Simulation summary

non-crystalline InGaZnO$_4$, In atom (neighbours O at 2.10, 2.15, 2.18, 2.23, 2.24 and 2.34 Å; nearest metal Ga at 2.98 Å; 4.17 Å from the defect) at interstitial H (charge 0; as H on metal; nearest metals Zn at 1.7 Å, In at 1.9 Å, Ga at 2.8 Å, Zn at 2.8 Å and In at 2.9 Å)
functional: HSE06 on r2SCAN geometries
remark: a learned potential made the glass; the structure isn't a minimum in HSE06; this form is never the stable one in HSE06
integrated s spin density within the atom's PAW sphere: -0.001 electrons
p-electron spin moment of the atom within its PAW sphere: -0.001 electrons
spin-up minus spin-down d occupation in the atom's PAW sphere: 0.000 electrons